formula & space group & system & functional & N–Ta bond length at the defect [Å] \\
\hline
monoclinic HfO$_{2}$ & P2$_{1}$/c & N$_{O}$-Ta$_{Hf}$, net charge 0, oxygen site of coordination number 4, defect symmetry C1 & HSE06 at r2SCAN's lattice & 1.970 \\